DFT results

formula; symmetry; case; theory; volume per atom [Å3/atom]
AlIn4P2Sb3; Imm2, no. 44; +0.5% (001) biaxial strain; r2SCAN; 30.1